Computed values

[diffusion Monte Carlo on cohesion (with LDA's fixed nodes)] MgB2C2 (space group Cmce): DMC cohesive energy = 5.97 eV/atom
[diffusion Monte Carlo on cohesion (with LDA's fixed nodes)] Ba6Si2OS (space group R-3): DMC cohesive energy = 3.80 eV/atom
[diffusion Monte Carlo on cohesion (with LDA's fixed nodes)] AlCNSi (space group Pna21): DMC cohesive energy = 6.05 eV/atom
[diffusion Monte Carlo on cohesion (with LDA's fixed nodes)] chalcopyrite BeSiN2 (space group I-42d): DMC cohesive energy = 5.85 eV/atom